Calculated properties

## Hf (space group P6_3/mmc), under [10-10] uniaxial tensile stress
DFT-r2SCAN results
remark: not checked against measurements; in r2SCAN an instability sets in before the peak
engineering strain at the peak of the tensile stress–strain curve: 22.5 %

## PdSi (space group Pnma), MnP-type, b < a < c, uniaxial tension along [100], all other stress components relaxed
DFT-r2SCAN results
remark: not checked against measurements; in r2SCAN an instability sets in before the peak
engineering strain at the peak of the tensile stress–strain curve: 17.5 %

## Re (space group P63/mmc), in tension along [10-10], other stresses relaxed
RPBE results
remark: not checked against measurements; in r2SCAN the structure is unstable, or nearly so, even before it's strained; earlier instabilities weren't tested
engineering strain at the peak of the tensile stress–strain curve: 22.5 %

## Ge (space group P6_3/mmc), hexagonal-diamond structure, in tension along [0001], other stresses relaxed
DFT-PBEsol results
remark: not checked against measurements
engineering strain at the peak of the tensile stress–strain curve: 17.5 %